First-principles data

cadmium fluoride (#194); HSE; calculated VBM–CBM gap: 4.44 eV; vs lab value: CdF2 (cubic fluorite, Fm-3m): band gap = 8.0 eV
La2VO5 (#107); r²SCAN; maximum atomic magnetic moment μ_max: 0.68 μ_B; μ_0M_s: 0.00 T; magnetic energy difference ΔE = E_other − E_FM (lowest-energy other order): -41 meV per magnetic atom
Pa3Pt2Si4 (#189); r²SCAN; magnetization M: 0.00 μB/atom
Hf2Ta3Ge3C (#193); r²SCAN; magnetization M: 0.00 μB/atom